Calculated properties

At the DFT-r2SCAN level, an O atom (bonded to 2 In and 1 Ga; 3.61 Å from the defect) at interstitial H (charge -1; as H on metal; nearest metals Ga at 1.6 Å, Ga at 1.8 Å, Ga at 2.9 Å, Ga at 3.1 Å and In at 3.2 Å) in In-Ga-O in the amorphous phase (In:Ga at. ratio 1:2) (remark: such values missed their lab check; a learned potential made the glass; usually not the lowest form at this charge; includes a lasting rearrangement of the glass) shows a ¹⁷O QCC (C_Q) of 5.23 MHz and an EFG asymmetry parameter η of 0.20.
At the DFT-PBEsol level, the band of the Si-O stretch of OH bonded to Hf and Si (one mode per cell) at the reacting site after the step O-HfBr3* + H → O-HfBr2* + HBr (earlier: HfBr4 binds at O-H and loses Br as HBr) on α-cristobalite SiO2(101) with 4.9 single silanols per nm² (1.6 nm² cell) (remark: the product may have lower forms) shows a mean length of the bonds involved in the stretch of 1.692 Å.
According to r2SCAN+rVV10, initially clean monoclinic HfO₂(1̄11) with 5.3 HCl per nm² adsorbed (1.31 nm² supercell) (remark: a rebuilt layer, which a real surface needn't reach; from a provisional projection) has a mean Cl-Hf ICOHP for added Cl bonded to 1 Hf of -3.87 eV and a mean ICOBI per Cl–Hf bond, added Cl with 1 Hf neighbours of 0.60.
According to optB88-vdW//rev-vdW-DF2, the reaction HCOOH* → CHOH* + O* on Rh(211) precovered with 1.7 (Cp) per nm² (1.78 nm² cell) (remark: not checked against measurements; the search may have missed a lower arrangement of the layer) has a Δ_rE for separately adsorbed species of -0.24 eV.
At the DFT-HSE06 level, Ti(Hf)-F(O) in ordered Hf₀.₅Zr₀.₅O₂ (space group Pc, monoclinic) (polar orthorhombic phase, Hf and Zr in alternate (001) planes, charge 0, spin 1/2, on the O site with 2 Hf and 1 Zr at a mean 2.11 Å, about C1 symmetry, nucleus: Zr with 7 O at 2.04 to 2.25 Å, 3.35 Å from the atom with the most spin) (remark: hardly checked against measurements for such a metal; the isotropic part is numerically unsure by about 3 MHz; the isotropic part lacks core polarization) shows an A(⁹¹Zr) principal value (smallest in magnitude) of -6.23 MHz, a zirconium-91 principal hyperfine coupling (intermediate in magnitude) of -6.95 MHz and an A(⁹¹Zr) principal value (largest in magnitude) of -7.27 MHz.
At the PBEsol on HSE06 geometries level, S on P's site next to a vacancy of In in zinc-blende InP (space group F-43m) (charge 0, spin 1, about Cs symmetry, nucleus: S with 3 In at 2.54 to 2.55 Å, part of the defect, 4.33 Å from the atom with the most spin) (remark: the ground state is unsure; the isotropic part lacks core polarization) shows a ³³S hfcc a_iso of 0.36 MHz and a ³³S axial hyperfine coupling constant b (where A∥ = a + 2b) of 0.45 MHz.
At the r2SCAN+rVV10//rev-vdW-DF2 level, AlI on Al-terminated ZrAl₃(110) with the ZrAl₃-type (D0₂₃) structure (remark: the same calculation in rev-vdW-DF2 missed its lab check on binding energies) shows an adsorption free energy in the harmonic approximation at 200 °C and 10 Pa of -1.26 eV, an adsorption free energy in the harmonic approximation at 300 °C and 10 Pa of -1.01 eV and an adsorption free energy in the harmonic approximation at 400 °C and 10 Pa of -0.77 eV.
According to a mean-field microkinetic model on optB88-vdW//rev-vdW-DF2 (worse than guessing on published processes), NiAl-on-NiAl(100) thermal ALD (Al-terminated starting surface, NiCl₂ pulse, then Al(CH₃)₃ pulse, then H₂ pulse) (doses: 10 Pa for 2 s then 100 Pa for 10 s then 100 Pa for 10 s, with 5 s purges) (remark: this model missed its lab check; growth may be false or begin too cold, as the functionals may put it too far downhill; growth from the precursor alone may be false; saturation is unsure, as dense layers rebuild the surface; self-limited growth, with solid C favoured; the amount may depend on the film's assumed reach) has a net growth per cycle (GPC) of Al at 300 °C of 5.8 atoms/nm² and a net growth per cycle (GPC) of Ni at 300 °C of 6.0 atoms/nm².